With DFT-r2SCAN, we obtain for a (111)-oriented Ca2HfO4 surface (space group Pbam, No. 55) an IP of 4.9 eV.
With DFT-r2SCAN, we obtain for the (0001) surface of LiFeAlH6 (space group P63) (no spin) (remark: may be polar) a γ_surf of 0.7 J/m2.
Calculations on CaTaN2 (space group R-3m) with linear response in r2SCAN yield a r2SCAN electron-phonon coupling strength of 1.22.
With diffusion Monte Carlo on cohesion (with LDA's fixed nodes, against r2SCAN), we obtain for NaSbSe2 (space group R-3m, No. 166) a cohesive energy correction ΔE_coh from diffusion quantum Monte Carlo of 0.01 eV per atom.
Calculations on a (331)-oriented cubic CaAuBi surface with DFT-r2SCAN yield a γ_surf of 0.8 J/m2.
Calculations on Zr5AlSn3 (space group P6_3/mcm, No. 193) with DFT-r2SCAN yield a density of 7.19 g cm⁻³, a signed distance to the hull of all other phases (positive above) of -23 meV per atom, an atomization energy per atom of 5.28 eV per atom and a total DOS at the Fermi energy of 0.64 per eV per atom.
Experimentally, AlSb (F-43m) has a shear modulus of 32.5 GPa (isotropic average) and a Young's modulus of 83 GPa (polycrystal, 298 K). Calculations on AlSb (aluminium antimonide) with DFT-r2SCAN yield a G-modulus of 33 GPa and an E of 82 GPa.
Calculations on C2H6SeSCl2 (space group P2_1, No. 4) with DFT-HSE06 yield a calculated direct band gap of 3.88 eV.